w-BN (space group P6_3mc) (external pressure of 7.5 GPa) was studied in DFT-PBEsol, where its mean electron effective mass equals 0.40 m_e.
Within GLLB-SC, trigonal Al2AsGaP2 (space group P3m1) is found to have a mean electron effective mass of 0.34 m_e.
trigonal Li2N2Zr (space group P-3m1) ((0001) in-plane biaxial strain of +1.6%) was studied in DFT (r2SCAN), where its mean electron effective mass equals 0.85 m_e.
Within DFT-PBEsol, NaNbN2 (space group R-3m) is found to have a mean electron effective mass of 0.60 m_e.
tetragonal ClLaO (space group P4/nmm) was studied in r²SCAN+D4, where its mean electron effective mass equals 0.75 m_e.
matlockite-type BaFI (space group P4/nmm) was studied in DFT-PBEsol, where its mean electron effective mass equals 0.47 m_e.
TiSiC2 (space group P3m1) (+2% uniaxial strain along [0001], other dimensions held) was studied in DFT-PBEsol (remark: doubtful), where its mean electron effective mass equals 0.29 m_e.
Within DFT (r2SCAN), antifluorite Rb2Te (space group Fm-3m) is found to have a mean electron effective mass of 0.32 m_e.
tetragonal ordered In0.5Sc0.5N (space group P-4m2) (at the lattice parameters of InGaN2) was studied in DFT-PBEsol, where its mean electron effective mass equals 0.30 m_e.
sellaite (F2Mg) (+2% strain along the [001] axis, no transverse cell relaxation) was studied in PBEsol+D3, where its mean electron effective mass equals 0.52 m_e.
Within DFT (LDA), GaP (+1% biaxial strain parallel to (001), zero out-of-plane strain) (remark: doubtful) is found to have a mean electron effective mass of 0.33 m_e. In the lab, GaP (F-43m) shows an electron mass of 0.25 m_e (n-type, cyclotron mass, B along [100], pulsed-field cyclotron resonance).
Within BLYP, trigonal CdPbSe3Sn (space group P3m1) is found to have a mean electron effective mass of 0.23 m_e.
Within DFT-PBEsol, zinc-blende BP (space group F-43m) (at 6 GPa) is found to have a mean electron effective mass of 0.31 m_e. In experiments on BP (zincblende, F-43m) at ambient pressure, the electron mass is 0.67 m_e (300 K).
Within DFT-PBEsol, NaNCO (space group R3m) is found to have a mean electron effective mass of 0.65 m_e.
Within DFT-PBEsol, rhombohedral AsB2Sb (space group R3m) (+3% strain along the [0001] axis, no transverse cell relaxation) is found to have a mean electron effective mass of 0.30 m_e.
Within DFT-PBE, LiF (space group Fm-3m) is found to have a mean electron effective mass of 0.84 m_e.